First-principles data

formula, symmetry, functional, lowest zone-centre optic mode frequency (negative when imaginary) [cm-1]
Sc4Ir2Rh, R-3m, PBEsol, 85.73
Mg2Au3Bi, P4/mmm, PET-OMat-S (machine-learned potential), 26.61